r2SCAN+rVV10 run on Na6GaGe2 in C2/m, (710) surface (remark: perhaps lowered by a distortion) finished: surface energy = 0.25 J/m²
r2SCAN meta-GGA run on Y11Ge10 in No. 139, (112) facet finished: surface energy = 1.17 J/m²
r2SCAN meta-GGA run on CaGe(PO4)2 in No. 15, (20-1) facet finished: surface energy = 0.90 J/m²
r2SCAN meta-GGA run on Dy3Cu3Sb4 in No. 220, (100) facet (remark: may be polar) finished: surface energy = 1.15 J/m²
r2SCAN meta-GGA run on VW2Mo2 in No. 12, (111) facet finished: surface energy = 3.24 J/m²
r2SCAN+rVV10 run on AgSe2 in No. 205, (511) facet (remark: perhaps lowered by a distortion) finished: surface energy = 0.55 J/m²
r2SCAN+rVV10 run on NaZn2GaTe4 in No. 121, (102) facet finished: surface energy = 0.35 J/m²
r2SCAN meta-GGA run on Ba3Pt7B2 in No. 166, (10-11) facet finished: surface energy = 1.05 J/m²
r2SCAN+rVV10 run on Bi3TiNbO9 in No. 4, (001) facet finished: surface energy = 1.00 J/m²
GGA-PBEsol run on ZrCu4Ag in F-43m, (331) surface finished: surface energy = 2.01 J/m²
r2SCAN meta-GGA run on Fe3Ir5 in Cmmm, (021) surface finished: surface energy = 2.79 J/m²
r2SCAN meta-GGA run on Cu2Al3 in No. 164, (01-11) facet finished: surface energy = 1.17 J/m²
r2SCAN meta-GGA run on CsCrN2 in No. 227, (331) facet finished: surface energy = 0.67 J/m²
r2SCAN meta-GGA run on GaAl2N3 in No. 8, (111) facet finished: surface energy = 2.23 J/m²
r2SCAN meta-GGA run on BaPbHf2O6 in No. 44, (010) facet finished: surface energy = 1.08 J/m²
r2SCAN meta-GGA run on Hf3MoZn2 in No. 164, (11-21) facet finished: surface energy = 2.24 J/m²